First-principles data

rigid-ion Morse (force field) gives rhombohedral Zn2SnGeO6 (R3, no. 146) a G_VRH of 108.9 GPa, an aggregate Young's modulus Y (VRH) of 278.4 GPa, an elastic modulus C11 of 362.1 GPa, an elastic modulus C12 of 133.1 GPa, an elastic modulus C13 of 133.6 GPa and an elastic modulus C33 of 363.9 GPa.

PET-OMat-S+D3(BJ) (machine-learned potential) gives trigonal In4Te2SeS (P3m1, no. 156) a G_VRH of 12.75 GPa, an aggregate Young's modulus Y (VRH) of 33.04 GPa, an elastic modulus C11 of 56.45 GPa, an elastic modulus C12 of 21.00 GPa, an elastic modulus C13 of 13.31 GPa and an elastic modulus C33 of 39.97 GPa.

PET-OMat-S (machine-learned potential) gives GdRu4Ga8 (I4/mmm) a G_VRH of 57.44 GPa, an aggregate Young's modulus Y (VRH) of 149.9 GPa, an elastic modulus C11 of 213.8 GPa, an elastic modulus C12 of 83.22 GPa, an elastic modulus C13 of 91.94 GPa and an elastic modulus C33 of 192.3 GPa.

PET-OMat-S (machine-learned potential) gives MgCdCo2O4 (Pm) (remark: not the ground state) a G_VRH of 28.66 GPa and an aggregate Young's modulus Y (VRH) of 79.18 GPa.

DFT-PBEsol gives tetragonal KLaHf2O6 (potassium lanthanum hafnium oxide) (P4/mmm, no. 123) a G_VRH of 97.52 GPa, an aggregate Young's modulus Y (VRH) of 247.7 GPa, an elastic modulus C11 of 345.8 GPa, an elastic modulus C12 of 71.24 GPa and an elastic modulus C13 of 101.3 GPa.

DFT-PBEsol predicts that trigonal Rb2PdC2 (rubidium palladium carbide) (P-3m1, no. 164) has a G_VRH of 14.88 GPa, an aggregate Young's modulus Y (VRH) of 39.12 GPa, an elastic modulus C11 of 35.96 GPa, an elastic modulus C12 of 17.38 GPa and an elastic modulus C13 of 10.21 GPa.

Experiment gives CdTe (F-43m) a shear modulus of 14.2 GPa. Experiment gives CdTe (zincblende, F-43m) a Young's modulus of 37 GPa. Stillinger-Weber (force field) predicts that hexagonal CdTe has a G_VRH of 19.94 GPa, an aggregate Young's modulus Y (VRH) of 51.76 GPa, an elastic modulus C11 of 70.60 GPa, an elastic modulus C12 of 30.36 GPa, an elastic modulus C13 of 26.98 GPa and an elastic modulus C33 of 73.95 GPa.

SevenNet-l3i5 (machine-learned potential) gives trigonal Ti3Mo3C4Si2 (P3m1, no. 156) a G_VRH of 77.82 GPa, an aggregate Young's modulus Y (VRH) of 208.2 GPa, an elastic modulus C11 of 314.1 GPa, an elastic modulus C12 of 145.4 GPa, an elastic modulus C13 of 173.3 GPa and an elastic modulus C33 of 315.1 GPa.

MEAM (force field) gives Pd3Fe (I4/mmm) a G_VRH of 45.23 GPa, an aggregate Young's modulus Y (VRH) of 125.0 GPa, an E − E(Pm-3m) of 22.47 meV atom⁻¹, a ν (Hill average) of 0.381, a vL (polycrystal) of 4.643 km/s and a polycrystalline shear wave velocity of 2.034 km/s.

SevenNet-l3i5 (machine-learned potential) predicts that rhombohedral Li2TaNbO6 (lithium tantalum niobium oxide) (R-3, no. 148) has a G_VRH of 85.06 GPa, an aggregate Young's modulus Y (VRH) of 211.6 GPa, an elastic modulus C11 of 244.7 GPa, an elastic modulus C12 of 58.95 GPa, an elastic modulus C13 of 97.71 GPa and an elastic modulus C33 of 244.4 GPa.

PET-OMat-S (machine-learned potential) predicts that orthorhombic RbLaSi4 (rubidium lanthanum silicide) (Pmmm, no. 47) has a G_VRH of 21.15 GPa and an aggregate Young's modulus Y (VRH) of 52.07 GPa.

MACE-MPA-0 (machine-learned potential) gives monoclinic ordered Sn1.5Ge0.5C (Cm, no. 8) a G_VRH of 29.27 GPa, an aggregate Young's modulus Y (VRH) of 79.27 GPa, a ν (Hill average) of 0.354, a hardness (Vickers, empirical estimate) of 4.419 GPa, a vL (polycrystal) of 4.552 km/s and a polycrystalline shear wave velocity of 2.162 km/s.

GFN1-xTB (tight binding) predicts that rhombohedral In3GaAlN5 (indium gallium aluminum nitride) (R3m, no. 160) has a G_VRH of 35.06 GPa, an aggregate Young's modulus Y (VRH) of 92.30 GPa, an elastic modulus C11 of 130.5 GPa, an elastic modulus C12 of 59.02 GPa, an elastic modulus C13 of 56.93 GPa and an elastic modulus C33 of 147.2 GPa.

In experiments on unstrained BaTiO3 (P4mm), the shear modulus is 38 GPa (ceramic, 298 K, about 99% dense, ultrasonic). In experiments on unstrained BaTiO3 (cubic, Pm-3m), the Young's modulus is 120 GPa (ceramic, above Tc), the C11 is 214 GPa, the C12 is 140 GPa and the C44 is 108 GPa (single crystal, paraelectric phase). r2SCAN+rVV10 gives cubic BaTiO3 (barium titanium oxide) (Pm-3m, no. 221) (lattice parameters set to SrTiO3 values) a G_VRH of 147.5 GPa, an aggregate Young's modulus Y (VRH) of 368.8 GPa, an elastic modulus C11 of 434.2 GPa, an elastic modulus C12 of 152.2 GPa and an elastic modulus C44 of 152.0 GPa.

PET-OMat-S (machine-learned potential) predicts that triclinic NaVOH3 (P-1, no. 2) (remark: not the ground state) has a G_VRH of 26.38 GPa and an aggregate Young's modulus Y (VRH) of 65.35 GPa.

PET-OMat-S (machine-learned potential) predicts that tetragonal Zr-Fe-Au-In compound ZrFeAuIn (P4mm, no. 99) has a G_VRH of 32.68 GPa, an aggregate Young's modulus Y (VRH) of 88.18 GPa, an elastic modulus C11 of 132.3 GPa, an elastic modulus C12 of 85.47 GPa, an elastic modulus C13 of 76.23 GPa and an elastic modulus C33 of 136.0 GPa.

PET-MAD-S 1.6 (machine-learned potential) predicts that rhombohedral GaB6As5Sb2 (R3m, no. 160) has a G_VRH of 85.58 GPa, an aggregate Young's modulus Y (VRH) of 204.0 GPa, an elastic modulus C11 of 231.9 GPa, an elastic modulus C12 of 49.13 GPa, an elastic modulus C13 of 41.21 GPa and an elastic modulus C33 of 268.4 GPa.

DFT-PBE gives tetragonal YScN2 (yttrium scandium nitride) (I41/amd, no. 141) a G_VRH of 119.2 GPa, an aggregate Young's modulus Y (VRH) of 291.4 GPa, an elastic modulus C11 of 334.8 GPa, an elastic modulus C12 of 88.17 GPa, an elastic modulus C13 of 93.71 GPa and an elastic modulus C33 of 352.8 GPa.

PET-OMat-S (machine-learned potential) gives hexagonal Li-Co-Sn compound Li6CoSn2 (P-62m, no. 189) a G_VRH of 17.71 GPa, an aggregate Young's modulus Y (VRH) of 44.82 GPa, an elastic modulus C11 of 58.64 GPa, an elastic modulus C12 of 19.75 GPa, an elastic modulus C13 of 11.23 GPa and an elastic modulus C33 of 86.74 GPa.

SevenNet-l3i5 (machine-learned potential) predicts that trigonal ZrMoN2 (zirconium molybdenum nitride) (P-3m1, no. 164) has a G_VRH of 87.48 GPa, an aggregate Young's modulus Y (VRH) of 241.3 GPa, an elastic modulus C11 of 411.2 GPa, an elastic modulus C12 of 239.7 GPa, an elastic modulus C13 of 320.6 GPa and an elastic modulus C33 of 496.7 GPa.

PET-OMat-S (machine-learned potential) gives hexagonal ordered Ta0.5Nb0.5P (P-6m2, no. 187) a G_VRH of 120.1 GPa, an aggregate Young's modulus Y (VRH) of 297.8 GPa, an elastic modulus C11 of 275.8 GPa, an elastic modulus C12 of 120.8 GPa, an elastic modulus C13 of 130.6 GPa and an elastic modulus C33 of 436.9 GPa.

SevenNet-0 (machine-learned potential) gives rhombohedral PbMgSe2 (lead magnesium selenide) (R-3m, no. 166) a G_VRH of 26.82 GPa, an aggregate Young's modulus Y (VRH) of 70.15 GPa, an elastic modulus C11 of 86.15 GPa, an elastic modulus C12 of 39.79 GPa, an elastic modulus C13 of 46.96 GPa and an elastic modulus C33 of 114.5 GPa.

MACE-MPA-0 (machine-learned potential) predicts that Cd2ZnTe3 (P3m1) has a G_VRH of 13.64 GPa, an aggregate Young's modulus Y (VRH) of 36.44 GPa, an elastic modulus C11 of 58.20 GPa, an elastic modulus C12 of 27.11 GPa, an elastic modulus C13 of 23.29 GPa and an elastic modulus C33 of 69.26 GPa.

MACE-MPA-0 (machine-learned potential) gives monoclinic ordered In0.375Ga0.625N (Pm, no. 6) a G_VRH of 71.69 GPa, an aggregate Young's modulus Y (VRH) of 181.1 GPa, a ν (Hill average) of 0.263, a hardness (Vickers, empirical estimate) of 10.82 GPa, a vL (polycrystal) of 5.921 km/s and a polycrystalline shear wave velocity of 3.359 km/s.